Crystal & Space group & System & Method & Remark & Result \\
\hline
TiCoNi$_2$Al$_2$ & #156 & (0001) biaxial strain, ε = +2% & PBEsol & - & volume 12.4 Å³ per atom \\
MgHfO$_3$ & #99 & at the lattice parameters of MgTiO$_3$ & B3LYP & - & calculated smallest direct gap 4.552 eV \\
InS & #12 & (010) biaxial strain, ε = +3% & CHGNet 0.3.0+D3(BJ) (machine-learned potential) & doubtful: it relaxed to a cell whose proportions differ from the given one's by over 8% & lowest optical phonon at the zone centre (negative if imaginary) 19.23 cm⁻¹ \\
TaMo & #221 & +3.6% shear deformation between [001] and [110] & PET-OMat-S (machine-learned potential) & without LO-TO splitting & top optical phonon 225 cm⁻¹ \\